First-principles data

LDA predicts that ordered Ta<sub>0.5</sub>Nb<sub>0.5</sub>WGeSi<sub>3</sub> [Pc, no. 7] (m/n superlattice, m = 2, n = 2) has a density of states within about 0.4 eV of the Fermi energy of 0.259 states/eV per atom. PBEsol gives CoNiCu intermetallic [Imm2, no. 44] a density of states within about 0.4 eV of the Fermi energy of 1.122 states/eV per atom, a spin polarization around the Fermi energy of -69.16 % and a highest spin moment of any atom of 1.634 μB. optB86b-vdW predicts that manganese iron nickel germanide (MnFeNi<sub>2</sub>Ge<sub>2</sub>) [P-3m1, no. 164] (m/n superlattice, m = 1, n = 1) has a density of states within about 0.4 eV of the Fermi energy of 0.792 states/eV per atom, a spin polarization around the Fermi energy of -32.24 % and a highest spin moment of any atom of 2.950 μB. PW91 predicts that Rh [Fm-3m, no. 225] has a density of states within about 0.4 eV of the Fermi energy of 1.467 states/eV per atom. r2SCAN+rVV10 gives yttrium tantalum silicide (YTaSi<sub>2</sub>) [Pmc2<sub>1</sub>, no. 26] a density of states within about 0.4 eV of the Fermi energy of 0.300 states/eV per atom. PBE gives Ta<sub>4</sub>CN<sub>2</sub> [I-4m2, no. 119] a density of states within about 0.4 eV of the Fermi energy of 0.391 states/eV per atom. PBEsol predicts that ordered Mn<sub>3</sub>In<sub>0.5</sub>Ga<sub>0.5</sub>C [Fm-3m, no. 225] (m/n superlattice, m = 1, n = 1) has a density of states within about 0.4 eV of the Fermi energy of 0.916 states/eV per atom, a spin polarization around the Fermi energy of -28.80 % and a highest spin moment of any atom of 1.397 μB. r2SCAN predicts that ordered Hf<sub>0.25</sub>Zr<sub>0.25</sub>Ti<sub>0.5</sub>Si<sub>0.5</sub>Ge<sub>0.5</sub> [Pm, no. 6] (m/n superlattice, m = 1, n = 1) has a density of states within about 0.4 eV of the Fermi energy of 0.343 states/eV per atom. LDA predicts that PdPtGeSi [Pm, no. 6] (m/n superlattice, m = 2, n = 2) has a density of states within about 0.4 eV of the Fermi energy of 0.262 states/eV per atom. PW91 gives Pt [Fm-3m] a density of states within about 0.4 eV of the Fermi energy of 1.566 states/eV per atom. PBEsol gives iron manganese cobalt boride (Fe<sub>2</sub>MnCoB<sub>4</sub>) [Pm, no. 6] (m/n superlattice, m = 1, n = 1) a density of states within about 0.4 eV of the Fermi energy of 0.701 states/eV per atom, a spin polarization around the Fermi energy of -50.79 % and a highest spin moment of any atom of 1.536 μB. PW91 gives HfZrCr2C2N2 [P3m1] (1 + 1 superlattice) (remark: not the ground state) a density of states within about 0.4 eV of the Fermi energy of 0.682 states/eV per atom, a spin polarization around the Fermi energy of 48.33 % and a highest spin moment of any atom of 1.633 μB. WC gives Au2Ni2Pd2InGe [P3m1] (1 + 1 superlattice) (remark: doubtful) a density of states within about 0.4 eV of the Fermi energy of 0.781 states/eV per atom. LDA gives HfTiCN [P-6m2] (2 + 2 superlattice) a density of states within about 0.4 eV of the Fermi energy of 0.262 states/eV per atom. revTPSS gives Y<sub>2</sub>Ag<sub>2</sub>MgSn intermetallic [P3m1, no. 156] (m/n superlattice, m = 2, n = 2) a density of states within about 0.4 eV of the Fermi energy of 0.734 states/eV per atom. r2SCAN gives Fe2Co2NiPd [P3m1] (1 + 1 superlattice) a density of states within about 0.4 eV of the Fermi energy of 0.996 states/eV per atom, a spin polarization around the Fermi energy of -72.57 % and a highest spin moment of any atom of 2.941 μB. SCAN predicts that cobalt nickel nitride (Co<sub>3</sub>Ni<sub>3</sub>N<sub>2</sub>) [P321, no. 150] (m/n superlattice, m = 1, n = 1) has a density of states within about 0.4 eV of the Fermi energy of 0.768 states/eV per atom, a spin polarization around the Fermi energy of -34.95 % and a highest spin moment of any atom of 1.249 μB. PBEsol gives TaVCN [Pmn21] (1 + 1 superlattice) a density of states within about 0.4 eV of the Fermi energy of 0.609 states/eV per atom. rSCAN gives ordered Hf<sub>0.5</sub>Zr<sub>1.5</sub>CN [Cmmm, no. 65] (m/n superlattice, m = 1, n = 1) a density of states within about 0.4 eV of the Fermi energy of 0.239 states/eV per atom. PBE+D3(BJ) predicts that 6R-TaSe<sub>2</sub> has a density of states within about 0.4 eV of the Fermi energy of 0.539 states/eV per atom. PBEsol gives ordered TiZrSi<sub>0.5</sub>Ge<sub>0.5</sub> [C2/m, no. 12] (m/n superlattice, m = 2, n = 2) a density of states within about 0.4 eV of the Fermi energy of 1.131 states/eV per atom. RPBE gives PdIr [P-6m2] (1 + 1 superlattice) a density of states within about 0.4 eV of the Fermi energy of 1.698 states/eV per atom. r2SCAN predicts that Cr [Im-3m] has a density of states within about 0.4 eV of the Fermi energy of 0.659 states/eV per atom, a direction-averaged ω<sub>p</sub> of 7.210 eV and a ρ<sub>0λ</sub> averaged over transport directions of 6.096 10⁻¹⁶ Ω m². r2SCAN gives PdFeCoNi intermetallic [Pmmm, no. 47] a density of states within about 0.4 eV of the Fermi energy of 0.562 states/eV per atom, a spin polarization around the Fermi energy of -54.57 % and a highest spin moment of any atom of 3.341 μB.